Computed values

- GeNb$_{2}$SiSb$_{2}$ (P$\bar{4}$m2, #115): revTPSS density of states within about 0.4 eV of the Fermi level 0.222 states/eV per atom